Calculated properties

SnMg3I6Cl2 (P-3m1) / an independent-particle absorption spectrum (r2SCAN+rVV10, shifted to G0W0's gap) / birefringence Δn at 230 nm: 1.531 / calculated absorption onset offset E_onset − E_g: 0.23 eV
Al2CaSe4 (I422) / an independent-particle absorption spectrum (r2SCAN, shifted to G0W0's gap) / birefringence Δn at 230 nm: 0.193 / optical constant n at 230 nm: 3.49 / calculated absorption onset offset E_onset − E_g: 0.20 eV